Simulation summary

When H_i in defect chalcopyrite zinc gallium telluride is calculated with HSE06, the transition level above valence band (+1/-1) is 1.11 eV and the transition level below conduction band (+1/-1) is 0.69 eV.